HSE06 on r2SCAN geometries run on amorphous InGaO_x (In/Ga = 3/1), In atom (neighbours O at 2.19, 2.21, 2.21, 2.22 and 2.23 Å; H at 1.78 Å; nearest metal In at 3.11 Å; 1.78 Å from the defect) at an O vacancy with one H 3.6 Å away (charge -1; as H on metal; the missing O was bonded to 3 In and 1 Ga; the metals nearest to the vacant site are Ga at 1.3 Å, In at 1.7 Å, In at 2.6 Å, In at 2.6 Å and In at 3.7 Å) (remark: such values missed their lab check, which had only other elements; a learned potential made the glass; metals trap two of the electrons, and in HSE06 such forms are almost never as stable as charge +1) finished: quadrupole coupling C_Q of ¹¹⁵In = -276 MHz, field-gradient asymmetry η = 0.35
DD-r2SCAN run on 4H-SiC, carbon-scandium pair (Cᵢ–Sc_{Si}), Si k-site, spin moment 1 μB at q = 0, 0 μB at q = -1, not the ground-state structure at q = -1 but a metastable one (remark: such barriers missed their lab check, and real ones can be far lower) finished: classical capture barrier from the configuration-coordinate curves (electron capture at charge 0) = 0.25 eV, Marcus capture barrier (electron capture at charge 0) = 0.21 eV, Marcus capture barrier (hole capture at charge -1) = 1.15 eV
RPBE on r2SCAN geometries run on Hf (P6₃/mmc), vacancy-mediated migration of iron, occupying the Hf lattice site, associated with a missing Hf atom (remark: the same calculation in r2SCAN missed its lab check on differences between solutes) finished: activation energy of diffusion with equilibrium vacancies = 2.86 eV, activation energy of diffusion at a fixed vacancy concentration = 0.61 eV
HSE06 ΔSCF on r2SCAN+rVV10 geometries run on α-cristobalite SiO₂ (101) with silanol number α_OH = 4.9 nm⁻² (single silanols), N atom (in C4H11N2Sb; bonded to 2 C and Sb; accepting an H bond from O) of the adsorbed product of the step O-Sb(NMe2)2* + H → O-Sb(NMe2)(NMeCH2)* + H2 (earlier: Sb(NMe2)3 binds at O-H and loses NMe2 as HNMe2), areal coverage of 0.61 per square nanometer (remark: its lab check passed, but had no case like this; the product may have lower forms; less sure, as electrons probably drifted into a level that the hole pulls down) finished: core-level N 1s binding energy (from the vacuum level of the adsorbate-free surface, calibrated to one measured line) = 404.14 eV
HSE06 run on amorphous gallium zinc oxide (1:5 Ga:Zn) with one O replaced by F, O site, originally CN = 3 with r(O–Ga) = 1.80, 1.82 Å and r(O–Zn) = 1.96 Å (remark: a learned potential made the glass; not checked against measurements; one site in one model; one of its charges may have a lower form; the ion has left its site, so it's more like an interstitial near a neutral vacancy; includes a lasting rearrangement of the glass) finished: transition level below conduction band (+1/-1) = -0.63 eV
HSE06 run on Ga vacancy near the interface of amorphous SiO₂ on amorphous InGaZnO₄, depth in a-InGaZnO₄ = 2.6 Å, relative to interface 1 (remark: one site in one model; the glass itself may hold the carrier; the defect moves or rebonds away from this site; includes a wider rearrangement of the stack; an unsure charge correction; this method missed its lab check) finished: transition level above valence band of amorphous InGaZnO4 (+3/+2) = 0.56 eV
binary-encounter-Bethe (BEB) theory on G0W0 levels//ωB97X-D3(BJ) run on gaseous MgH(tBu), name: (tert-butyl)hydridomagnesium (remark: this method missed its lab check) finished: peak total electron-impact ionization cross section = 16.0 Å²
RPBE//r2SCAN+rVV10 run on diamond(100)-(2×1), with one H on each dimer atom, after adsorbing 7.9 O per nm², reaction O(g) → O(surface), simulation cell with a 1.01 nm² cross-section parallel to the surface (remark: r2SCAN+rVV10 missed its lab check on metals) finished: mean reaction energy (from zero up to this coverage) = -4.31 eV